{"compound": "monoclinic HfO2", "system": "point defect Mo_Hf, μ_tot(q = 0) = 2 μB, μ_tot(q = -1) = 3 μB", "method": "r2SCAN", "remark": "the host also self-traps holes; such barriers missed their lab check, and real ones can be far lower", "Marcus capture barrier (hole capture at charge -1) [eV]": 0.82}
{"compound": "diamond cubic Si", "system": "point defect Au_i, μ_tot(q = 0) = 1 μB, μ_tot(q = -1) = 0 μB, q = 0 in a metastable atomic configuration", "method": "DD-r²SCAN", "remark": "one charge is never the lowest (negative U); other motions may carry the capture; the carrier changes its orbital on the way; one vibration describes it poorly; from an extrapolated curve; such barriers missed their lab check, and real ones can be far lower", "Marcus capture barrier (hole capture at charge -1) [eV]": 0.01}
{"compound": "beta-Si3N4", "space_group": "P63/m", "system": "interstitial Ir, net spin 0 μB at charge -1 and 1 μB at charge -2", "method": "HISS", "remark": "one charge is never the lowest (negative U); from an extrapolated curve; such barriers missed their lab check, and real ones can be far lower", "Marcus capture barrier (electron capture at charge -1) [eV]": 0.09, "Marcus capture barrier (hole capture at charge -2) [eV]": 2.46}